According to vdW-DF-cx, the (11-20) surface of CsYCdBr6 [P312] (14.3 Å film) has a theoretical band gap of 3.0 eV.